Simulation summary

| compound | space group | method | result |
|---|---|---|---|
| Sr3Pt4Sn4 | I-43m | r²SCAN | Im ε$_{inter}$ at ħω = 3 eV 8.1; Im ε$_{inter}$ at ħω = 5 eV 5.2 |
| MoN | Pm-3m | r²SCAN | Im ε$_{inter}$ at ħω = 3 eV 18; Im ε$_{inter}$ at ħω = 5 eV 12 |
| Ti10In3Sb3 | P-62m | r²SCAN | Im ε$_{inter}$ at ħω = 0.5 eV 50; Im ε$_{inter}$ at ħω = 0.75 eV 34; Im ε$_{inter}$ at ħω = 1 eV 33; Im ε$_{inter}$ at ħω = 1.25 eV 37; Im ε$_{inter}$ at ħω = 1.5 eV 29; Im ε$_{inter}$ at ħω = 2 eV 18 |
| tetragonal La$_6$InGa | P4/mmm | r²SCAN | Im ε$_{inter}$ at ħω = 3 eV 8.8; Im ε$_{inter}$ at ħω = 5 eV 6.9 |
| tetragonal ZrNi$_2$Ir | P4/mmm | r²SCAN | Im ε$_{inter}$ at ħω = 3 eV 25; Im ε$_{inter}$ at ħω = 5 eV 11 |
| rhombohedral Mg$_4$RhPd$_3$ | R$\bar{3}$m | r²SCAN | Im ε$_{inter}$ at ħω = 3 eV 7.6; Im ε$_{inter}$ at ħω = 5 eV 4.4 |
| orthorhombic Y$_3$Ru$_2$Ga$_9$ | Immm | r²SCAN | Im ε$_{inter}$ at ħω = 0.5 eV 58; Im ε$_{inter}$ at ħω = 0.75 eV 35; Im ε$_{inter}$ at ħω = 1 eV 30; Im ε$_{inter}$ at ħω = 1.25 eV 23; Im ε$_{inter}$ at ħω = 1.5 eV 26; Im ε$_{inter}$ at ħω = 2 eV 26 |
| orthorhombic Zn$_{13}$Al$_3$ | Amm2 | r²SCAN | Im ε$_{inter}$ at ħω = 3 eV 8.4; Im ε$_{inter}$ at ħω = 5 eV 1.3 |
| TaNbTe4 | P-6m2 | r2SCAN+rVV10 | Im ε$_{inter}$ at ħω = 3 eV 10; Im ε$_{inter}$ at ħω = 5 eV 12 |
| Ca3PdAg2 | P4/mmm | r²SCAN | Im ε$_{inter}$ at ħω = 3 eV 3.6; Im ε$_{inter}$ at ħω = 5 eV 3.4 |
| ZrPdPtZn | I-4m2 | r²SCAN | Im ε$_{inter}$ at ħω = 3 eV 15; Im ε$_{inter}$ at ħω = 5 eV 11 |
| γ-MoC | P-6m2 | r²SCAN | Im ε$_{inter}$ at ħω = 0.5 eV 2.9; Im ε$_{inter}$ at ħω = 0.75 eV 5.6; Im ε$_{inter}$ at ħω = 1 eV 8.7; Im ε$_{inter}$ at ħω = 1.25 eV 11; Im ε$_{inter}$ at ħω = 1.5 eV 12; Im ε$_{inter}$ at ħω = 2 eV 16 |
| monoclinic Sc$_3$Hf$_2$NbN$_6$ | C2/m | r²SCAN | Im ε$_{inter}$ at ħω = 3 eV 2.1; Im ε$_{inter}$ at ħω = 5 eV 5.6 |
| tetragonal Sc$_4$IrGa$_3$ | P4/mmm | r²SCAN | Im ε$_{inter}$ at ħω = 3 eV 13; Im ε$_{inter}$ at ħω = 5 eV 10 |
| tetragonal Ag$_{12}$Zn$_3$Al | P4/mmm | r²SCAN | Im ε$_{inter}$ at ħω = 3 eV 3.7; Im ε$_{inter}$ at ħω = 5 eV 3.7 |
| tetragonal Pd$_6$PtCu | P4/mmm | r²SCAN | Im ε$_{inter}$ at ħω = 0.5 eV 150; Im ε$_{inter}$ at ħω = 0.75 eV 82; Im ε$_{inter}$ at ħω = 1 eV 50; Im ε$_{inter}$ at ħω = 1.25 eV 38; Im ε$_{inter}$ at ħω = 1.5 eV 30; Im ε$_{inter}$ at ħω = 2 eV 18 |
| orthorhombic Zr$_2$ZnGa$_3$ | Fmmm | r²SCAN | Im ε$_{inter}$ at ħω = 3 eV 18; Im ε$_{inter}$ at ħω = 5 eV 14 |
| Mg5Ag6Ge | Immm | r²SCAN | Im ε$_{inter}$ at ħω = 0.5 eV 101; Im ε$_{inter}$ at ħω = 0.75 eV 54; Im ε$_{inter}$ at ħω = 1 eV 34; Im ε$_{inter}$ at ħω = 1.25 eV 30; Im ε$_{inter}$ at ħω = 1.5 eV 27; Im ε$_{inter}$ at ħω = 2 eV 18 |
| cubic LiNi$_4$Cd | F$\bar{4}$3m | r²SCAN | Im ε$_{inter}$ at ħω = 0.5 eV 127; Im ε$_{inter}$ at ħω = 0.75 eV 73; Im ε$_{inter}$ at ħω = 1 eV 41; Im ε$_{inter}$ at ħω = 1.25 eV 32; Im ε$_{inter}$ at ħω = 1.5 eV 21; Im ε$_{inter}$ at ħω = 2 eV 18 |
| hexagonal Zr$_3$Co$_2$RuGa$_3$ | P$\bar{6}$2m | r²SCAN | Im ε$_{inter}$ at ħω = 0.5 eV 62; Im ε$_{inter}$ at ħω = 0.75 eV 32; Im ε$_{inter}$ at ħω = 1 eV 20; Im ε$_{inter}$ at ħω = 1.25 eV 21; Im ε$_{inter}$ at ħω = 1.5 eV 19; Im ε$_{inter}$ at ħω = 2 eV 25 |
| Zr4Ru7P6 | Im-3m | r²SCAN | Im ε$_{inter}$ at ħω = 3 eV 23; Im ε$_{inter}$ at ħω = 5 eV 13 |
| rhombohedral Y$_8$AsTe$_4$S$_3$ | R$\bar{3}$m | r2SCAN+rVV10 | Im ε$_{inter}$ at ħω = 0.5 eV 66; Im ε$_{inter}$ at ħω = 0.75 eV 41; Im ε$_{inter}$ at ħω = 1 eV 13; Im ε$_{inter}$ at ħω = 1.25 eV 7.0; Im ε$_{inter}$ at ħω = 1.5 eV 7.0; Im ε$_{inter}$ at ħω = 2 eV 12 |
| orthorhombic ZrAuZn | Immm | r²SCAN | Im ε$_{inter}$ at ħω = 0.5 eV 46; Im ε$_{inter}$ at ħω = 0.75 eV 30; Im ε$_{inter}$ at ħω = 1 eV 31; Im ε$_{inter}$ at ħω = 1.25 eV 34; Im ε$_{inter}$ at ħω = 1.5 eV 31; Im ε$_{inter}$ at ħω = 2 eV 25 |
| monoclinic La$_4$Bi$_2$N$_2$Se | C2/m | r2SCAN+rVV10 | Im ε$_{inter}$ at ħω = 3 eV 11; Im ε$_{inter}$ at ħω = 5 eV 8.0 |
| Mg2PdAg | Fm-3m | r²SCAN | Im ε$_{inter}$ at ħω = 3 eV 6.5; Im ε$_{inter}$ at ħω = 5 eV 3.5 |
| Hf3NbAl8 | R3m | r²SCAN | Im ε$_{inter}$ at ħω = 3 eV 18; Im ε$_{inter}$ at ħω = 5 eV 12 |
| rhombohedral Ta$_2$V$_3$Ge | R$\bar{3}$m | r²SCAN | Im ε$_{inter}$ at ħω = 0.5 eV 131; Im ε$_{inter}$ at ħω = 0.75 eV 61; Im ε$_{inter}$ at ħω = 1 eV 33; Im ε$_{inter}$ at ħω = 1.25 eV 32; Im ε$_{inter}$ at ħω = 1.5 eV 28; Im ε$_{inter}$ at ħω = 2 eV 29 |
| MgMnZn4 | F-43m | r²SCAN | Im ε$_{inter}$ at ħω = 3 eV 16; Im ε$_{inter}$ at ħω = 5 eV 4.6 |
| tetragonal CsInGe | P4/nmm | r²SCAN | Im ε$_{inter}$ at ħω = 0.5 eV 7.6; Im ε$_{inter}$ at ħω = 0.75 eV 8.9; Im ε$_{inter}$ at ħω = 1 eV 2.7; Im ε$_{inter}$ at ħω = 1.25 eV 1.5; Im ε$_{inter}$ at ħω = 1.5 eV 2.1; Im ε$_{inter}$ at ħω = 2 eV 24 |
| tetragonal Gd$_2$ThMg | P4/mmm | r²SCAN | Im ε$_{inter}$ at ħω = 3 eV 12; Im ε$_{inter}$ at ħω = 5 eV 4.9 |
| cubic HfTcCoSn | F$\bar{4}$3m | r²SCAN | Im ε$_{inter}$ at ħω = 0.5 eV 10; Im ε$_{inter}$ at ħω = 0.75 eV 9.6; Im ε$_{inter}$ at ħω = 1 eV 15; Im ε$_{inter}$ at ħω = 1.25 eV 39; Im ε$_{inter}$ at ħω = 1.5 eV 34; Im ε$_{inter}$ at ħω = 2 eV 25 |
| HfAuGa | P-6m2 | r²SCAN | Im ε$_{inter}$ at ħω = 0.5 eV 0.25; Im ε$_{inter}$ at ħω = 0.75 eV 3.8; Im ε$_{inter}$ at ħω = 1 eV 22; Im ε$_{inter}$ at ħω = 1.25 eV 26; Im ε$_{inter}$ at ħω = 1.5 eV 20; Im ε$_{inter}$ at ħω = 2 eV 24 |